DFT results

Task: estimate the r²SCAN with HSE06 band edges result for Pd3Be/amorphous SiO2 (remark: a learned potential made the glass; doubtful).
Answer: hole barrier height 4.64 eV

Q: What does r²SCAN with HSE06 band edges give for Nb3Cu/amorphous ZrO2 (remark: a learned potential made the glass; doubtful)?
A: The hole barrier height is 3.96 eV.

Q: What does r²SCAN with HSE06 band edges give for Pt3In/amorphous Al2O3 (remark: a learned potential made the glass; doubtful)?
A: The hole barrier height is 3.48 eV.

Q: What does r²SCAN+rVV10 with HSE06 band edges give for Fm-3m LaH2(110) on Fm-3m PbTe(110), fit 2 (remark: this method failed a lab check: a barrier's change between two metals on one substrate)?
A: The hole barrier height is 0.993 eV.

Task: estimate the r²SCAN with HSE06 band edges result for Al3Ni/amorphous ZrO2 (remark: a learned potential made the glass; doubtful).
Answer: hole barrier height 4.25 eV

Q: What does r²SCAN with hybrid band edges give for a 4H-SiC channel with an amorphous DyTaO4 dielectric (remark: a learned potential made the glass; 4f levels left out)?
A: The VBO (4H-SiC relative to DyTaO4) is 2.34 eV.

Q: What does r²SCAN with hybrid band edges give for a GaN channel with an amorphous Al0.6Si0.4O1.24N0.31 dielectric (remark: a learned potential made the glass)?
A: The VBO (GaN relative to Al0.6Si0.4O1.24N0.31) is 0.547 eV.

Task: estimate the r²SCAN+rVV10 with HSE06 band edges result for a Pd(111) contact to monolayer PbI2 (remark: the sheet didn't stay whole; this method failed a lab check: a barrier's change between two contacts, against spectra).
Answer: hole barrier height 1.80 eV